| Formula | System | Method | Remark | Result |
|---|---|---|---|---|
| a-SiO2 with an OH site density of 4.1 sites/nm² | reaction O-H* + WF6 → O-WF5* + HF at a full inhibitor layer of (dimethylamino)trimethylsilane (bound by SiMe3(NMe2) + H* → SiC3H9* + C2H7N; 2.8 per nm²), 1.45 nm² cell | r2SCAN+rVV10 | not checked against measurements; one patch of a glass that a learned potential made; the slab has a lower form | transition-state energy (relative to the separated reactants) 1.47 eV; activation barrier (from the adsorbed state) 1.81 eV; shift of the transition-state energy by the inhibitor (inhibited less uninhibited surface, each at its best site) 1.52 eV; reaction energy (from the separated reactants to the adsorbed products) 0.47 eV; reaction energy (from the separated reactants to the separated products) 0.94 eV |
| a-Si3N4 with 4.3 NH2/nm² and 4.3 NH/nm² | reaction N-H* + HfCl4 → N-HfCl3* + HCl at a full inhibitor layer of methanesulfonic acid (bound by MeSO3H + NH2* → CH3SO3* + NH3; 3.4 per nm²), less one molecule per cell,, 1.16 nm² cell | r2SCAN+rVV10 | not checked against measurements; an unconfirmed saddle; its edge-sharing tetrahedra may be unusually reactive; one patch of a glass that a learned potential made; the slab has a lower form | transition-state energy (relative to the separated reactants) -0.04 eV; activation barrier (from the adsorbed state) 1.15 eV; shift of the transition-state energy by the inhibitor (inhibited less uninhibited surface, each at its best site) 1.24 eV |
| bare W(110) | reaction Mo(CO)6 → Mo(CO)5* + CO* at a full inhibitor layer of hexafluoroacetylacetone (enol) (bound by Hhfac → C5HO2F6* + ½ H2; 2.0 per nm²), 1.48 nm² cell | optB88-vdW//r2SCAN+rVV10 | not checked against measurements; the inhibitors move aside, over an unknown barrier; the top may be a constrained point on the way into the layer | transition-state energy (relative to the separated reactants) 0.15 eV; shift of the transition-state energy by the inhibitor (inhibited less uninhibited surface, each at its best site) 4.65 eV |
| bare Mo(110) | reaction MoO2Cl2 → MoO2Cl2* (between the inhibitors) at a full inhibitor layer of trimethoxy(propyl)silane (bound by Si(nPr)(OMe)3 → SiC5H13O2* + CH2O* + ½ H2; 2.0 per nm²), 1.54 nm² cell | optB88-vdW//r2SCAN+rVV10 | not checked against measurements; the top may be a constrained point on the way into the layer | transition-state energy (relative to the separated reactants) -1.10 eV |
| a-SiN:H with 20 at.% H (Si44N62H26 model) | reaction Si-N + NH3 → Si-NH2 + H-N of one molecule with one Si-N bond, at one 1.75 Å bond picked as typical, with the attacked Si bonded to 4 N, and the leaving N to 3 Si at angles of 116° and 125° to the bond | r2SCAN on r2SCAN+rVV10 geometries | barely checked against measurements; the glass is a bond-switching model; probably about 0.2 eV too low, to judge by coupled cluster on molecules; the attacked bond doesn't fully break | transition-state energy (relative to the free gas and the empty glass) 3.14 eV; activation barrier (from the molecule's lowest state beside the bond) 3.11 eV |
| amorphous organosilicate dielectric (SiCOH) with a CH2 bridge fraction of 0.25 (model composition Si32C16O48H32) | reaction Si-C + HF → Si-F + H-C of one molecule with one Si-C bond, at one 1.85 Å bond picked as typical, with the attacked Si bonded to 2 O and 2 C, and the leaving C to 2 H and 2 Si at angles of 105°, 109° and 118° to the bond | PBE0-D3(BJ) on r2SCAN+rVV10 geometries | barely checked against measurements; the glass is a bond-switching model; probably about 0.2 eV too low, to judge by coupled cluster on molecules | transition-state energy (relative to the free gas and the empty glass) 1.68 eV; activation barrier (from the molecule's lowest state beside the bond) 2.13 eV |
| pristine (100) surface of TiN | reaction Mo(cht)(CO)3 → C10H7MoO3* + H* (by C-H scission, on the surface's metal atoms; Mo(cht)(CO)3 = tricarbonyl(cycloheptatriene)molybdenum) at a full inhibitor layer of butanethiol (bound by BuSH → C4H9S* + ½ H2; 5.6 per nm²), 1.78 nm² cell | r2SCAN+rVV10 | not checked against measurements; from a constrained structure, not a true saddle; other bonds change too; the inhibitors move aside, over an unknown barrier; the reference layer relaxed to a lower form | transition-state energy (relative to the separated reactants) 6.53 eV; shift of the transition-state energy by the inhibitor (inhibited less uninhibited surface, each at its best site) 7.24 eV |
| H-terminated 4H-SiC(0001) (one H per surface Si atom) | reaction Si-H* + MoOCl4 → Si-(MoOCl4·H)*, 0.98 nm² cell | rev-vdW-DF2//r2SCAN+rVV10 | r2SCAN+rVV10 missed its lab check on barriers; on the hexagonally stacked one of this polytype's two terraces | transition-state energy (relative to the separated reactants) 1.16 eV |